Calculated properties

crystal	symmetry	system	method	remark	result	lab value
GaLuCaSi	Amm2, no. 38	-	HSE06	doubtful: it includes the strain energy of another functional's geometry	E_f -0.60 eV/atom	-
Zn₂Mg₃	Immm, no. 71	-	PET-MAD-S 1.6 (machine-learned potential)	-	average volume per atom 19.0 Å³/atom	-
InAsO₄ (indium orthoarsenate)	Cmcm, no. 63	-	PET-OMAD-S (machine-learned potential)	without LO-TO splitting	ω_max(Γ) 872 cm-1	-
B₃N₂As	I4̄m2, no. 119	at 7.5 GPa	r2SCAN	-	unit-cell parameter a 2.818 Å; c-axis length 12.04 Å; density 4.700 g/cc; average distance from each atom to its closest neighbor 1.690 Å; minimum distance from B to its nearest neighbors 1.641 Å; maximum first-shell bond length around boron 1.642 Å	-
AlIn₂NAs₂	P3m1, no. 156	on the lattice of In2AlNSb2	PET-MAD-S 1.6 (machine-learned potential)	without LO-TO splitting	ω_max(Γ) 616 cm-1	-
chalcopyrite CGSe	I4̄2d, no. 122	+1.6% uniaxial strain along [100]	HSE06	-	theoretical min. direct gap 1.335 eV; elastic strain energy 0.951 meV per atom; σ (uniaxial, tension positive) 0.871 GPa	unstrained CuGaSe2 (chalcopyrite, I-42d): band gap = 1.7 eV (298 K)
TiCs₂I₂Br₄	I4/mmm, no. 139	-	r2SCAN	-	mean high-frequency relative permittivity 3.917; long-wavelength refractive index n∞ averaged over polarisation directions 1.979	-
NbO₂F (niobium dioxide fluoride)	Cc, no. 9	-	LDA	-	lowest optical-branch frequency at the BZ center (negative for an imaginary mode) 101.6 cm-1	-
PtPd₅V₂	I4/mmm, no. 139	-	HSE06	not the ground state	theoretical bandgap 0.00 eV	-
MoAu	P21/m	-	r2SCAN	-	lowest optical-branch frequency at the BZ center (negative for an imaginary mode) 64.72 cm-1	-
Al₂In₃As₅	Imm2, no. 44	-	r2SCAN	without LO-TO splitting	ω_max(Γ) 348 cm-1	-
MoW₃	Cmmm, no. 65	-	r2SCAN	-	average volume per atom 15.9 Å³/atom	-
LaPt2AgSi2	P-3m1	-	OFR2	doubtful: it includes the strain energy of another functional's geometry	E_f -0.78 eV/atom	-
Hf₂S₃Se	P3̄m1, no. 164	-	r2SCAN+D3(BJ)	-	E_f -1.80 eV/atom	-
AlSc₅N₆	Cmmm, no. 65	-	HSE06	without LO-TO splitting	ω_max(Γ) 661 cm-1	-
Li2AgAsS4	I-42m	+3% biaxial strain in the (100) plane	PET-OMat-S (machine-learned potential)	-	average volume per atom 21.9 Å³/atom	-
NiTaGe₂	P4/mmm, no. 123	-	r2SCAN	-	bulk resistivity × MFP, basal plane 6.170 10⁻¹⁶ Ω m²; out-of-plane (c-axis) ρλ product 20.69 10⁻¹⁶ Ω m²	-
BaMn2Ge2	I4/mmm	-	PBEsol	-	magnetic moment per atom 0.85 μ_B/atom	-
PtPdTe3Se	Cm	-	HSE06+D3(BJ)	-	average volume per atom 21.9 Å³/atom	-
Zn₂Cd₃S₄Te	R3m, no. 160	-	HISS	-	average volume per atom 24.6 Å³/atom	-
Ir₃Rb₂CsSe₆	Cm, no. 8	-	PBEsol	-	ΘD (elastic) 237.3 K	-
TiAg₄S₄	I4̄2m, no. 121	-	HSE06	-	E_f -0.60 eV/atom	-
CdPbSeTe	P3m1	-	optB88-vdW	doubtful: it includes the strain energy of another functional's geometry	E_f -0.29 eV/atom	-
In₂CaP₂	R3̄m, no. 166	-	HSE06	-	theoretical min. direct gap 1.183 eV	-
PbSr3S4	P4/mmm	-	HSE06	-	average volume per atom 27.3 Å³/atom	-
LiF₂H	P6₃/mmc, no. 194	-	PBEsol	-	average volume per atom 8.4 Å³/atom	-
PoAlGaS₄	I4̄, no. 82	-	optB88-vdW	-	average volume per atom 23.9 Å³/atom	-
ScLaPS	R3m, no. 160	-	PBEsol	-	E_f -1.86 eV/atom	-
Au₇PdCu	P312, no. 149	-	rSCAN	-	theoretical bandgap 0.00 eV	-
TiFe2Pb	Fm-3m	-	PET-OMat-S (machine-learned potential)	-	lowest optical-branch frequency at the BZ center (negative for an imaginary mode) 191.8 cm-1	-
SnSi₂Ge₃	Cm, no. 8	+2% biaxial strain in the (001) plane	r2SCAN	without LO-TO splitting	ω_max(Γ) 440 cm-1	-
TiAs₂ (titanium diarsenide)	P6₄22, no. 181	-	PET-OMat-S (machine-learned potential)	without LO-TO splitting	ω_max(Γ) 230 cm-1	-